First-principles data

Task: estimate the rev-vdW-DF2 result for NHNH/Rh(211) (remark: this method missed its lab check on binding energies).
Answer: harmonic free energy of adsorption at 10 Pa (200 °C) -1.30 eV, harmonic free energy of adsorption at 10 Pa (300 °C) -1.02 eV and harmonic free energy of adsorption at 10 Pa (400 °C) -0.75 eV

Q: What does rev-vdW-DF2 give for an ordered monolayer of the sulfonic acid C12H26O3S (R-SO3H → RSO3* + H*, R = dodecyl, H* on a surface anion) on (-111) face of bare monoclinic HfO2 (2.29 molecules per nm², 1 per cell) (remark: not checked against measurements)?
A: The reaction energy per molecule (from the uncoated surface and the gas, negative if favourable) is -4.06 eV and the reaction energy per area (from the uncoated surface and the gas, negative if favourable) is -9.3 eV/nm².

Task: estimate the r2SCAN with HSE06 band edges result for As at an interstitial site (As_i) in α-gallium oxide (with the pure elements as reservoirs) (remark: a lower state may be missing; an unsure finite-size correction; not checked against measurements).
Answer: formation energy with Fermi level in mid gap 3.15 eV and most stable charge with Fermi level in mid gap 3 e

Task: estimate the HSE06-D3(BJ)//r2SCAN+rVV10 result for the reaction Al(acnac)3* + 3 H* (on O) → Al vacancy holding 3 H + Al(acnac)3(g) (acnac = 4-iminopent-2-en-2-olate) at a top Al atom (originally bonded to 3 O) on bare (0001) face of alpha-phase Al2O3 (1.37 nm² cell) (remark: not checked against measurements; a state may be metastable; crowded by its periodic images).
Answer: desorption energy of the etch product 5.35 eV

Task: estimate the r2SCAN result for an O atom (bonded to 1 In, 1 Ga and 1 Zn; 2.89 Å from the defect) at interstitial H (charge -1; as H on metal; nearest metals Zn at 1.6 Å, Zn at 1.7 Å, Ga at 3.0 Å, In at 3.1 Å and Zn at 3.1 Å) in low-density a-InGaZnO4 (ρ = 5.24 g/cm³) (remark: such values missed their lab check; a learned potential made the glass; usually not the lowest form at this charge; includes a lasting rearrangement of the glass).
Answer: quadrupole coupling C_Q of ¹⁷O 4.99 MHz and field-gradient asymmetry η 0.60

Task: estimate the transition-state theory on HSE06-D3(BJ)//r2SCAN+rVV10 with a ωB97M-V cluster correction result for the etch step (*O)SiCl3 + HCl(g) + H2O(g) → *OH + H2O(g) + SiCl4(g) (HCl breaking the last Si-O back bond, with H2O as the proton's relay; once the site has reacted with 2 HCl) on amorphous SiO2 surface bearing 4.1 OH per square nanometer (at the Si that starts bonded to O at 1.61, Cl at 2.01, Cl at 2.03 and Cl at 2.04 Å, whose 1.61 Å bond breaks, 1.45 nm² cell) (remark: r2SCAN+rVV10 missed its lab check on barriers; a proton is already shared or passed in the adsorbed state; one patch of a glass that a learned potential made; one site of one small amorphous model; the products lie above the transition state; the surface is metastable, as it has a lower form).
Answer: log10 of the rate constant of crossing the barrier in s⁻¹ (from the adsorbed state, 25 °C) -9.9, log10 of the rate constant of crossing the barrier in s⁻¹ (from the adsorbed state, 250 °C) -0.5 and log10 of the rate constant of crossing the barrier in s⁻¹ (from the adsorbed state, 600 °C) 4.6

Q: What does r2SCAN give for Au migration by the vacancy mechanism in Al3Sc in Pm-3m (on Al's site, paired with a vacancy of Al)?
A: The Bader charge of Au (at the transition state) is -2.14 e, the magnetic moment of Au (at the transition state) is 0.0 μB, the relaxation volume (at the transition state) is 5.0 Å³, the shortest Au-Al distance (at the transition state) is 2.47 Å and the shortest Au-Sc distance (at the transition state) is 2.87 Å.

Task: estimate the r2SCAN+rVV10 result for Co_5 cluster on the clean Ta-terminated θ-TaN(0001) surface (lowest form found, unreacted with the surface) (remark: this method missed its lab check; the program warned about an electronic state; the slab's magnetism may be an artefact; the reference is hcp Co, though this method puts fcc lower).
Answer: energy per atom relative to the bulk metal 0.03 eV

Q: What does DD-PBE0 on HSE06 geometries give for a Si vacancy (VSi) in zircon (ZrSiO4) (charge -1, spin 1/2, about C1 symmetry, nucleus: Zr with 8 O at 2.10 to 2.28 Å, 3.1 Å from the atom with the most spin) (remark: the state is in doubt)?
A: The quadrupole coupling eQVzz/h of ⁹¹Zr is -14.0 MHz and the net spin on the atom (in its Voronoi cell) is 0.003 electrons.

Task: estimate the HSE06 on r2SCAN+rVV10 geometries result for wurtzite GaN with La on 8.33% of the cation sites (stress-free, one quasi-random Ga44La4N48 cell) (remark: this method missed its lab check).
Answer: computed band gap (counting any defect levels) 2.80 eV

Task: estimate the rev-vdW-DF2 result for Mo(PF2)/Mo(110) (remark: some starts fell apart, so it may be short-lived).
Answer: net Bader charge on the adsorbate -0.59 e, work function change on adsorption (one adsorbate per 1.12 nm²) 0.13 eV and highest harmonic wavenumber of the adsorbate 667 cm-1

Task: estimate the PBEsol result for P21/c ZrO2 with 18.8% of the cations replaced by Al, charge-balanced by O vacancies at 4.69% site concentration (stress-free, one quasi-random Zr26Al6O61 cell) (remark: not checked against measurements; the polar phase is strongly distorted).
Answer: energy relative to the polar Pca21 phase -72.6 meV per formula unit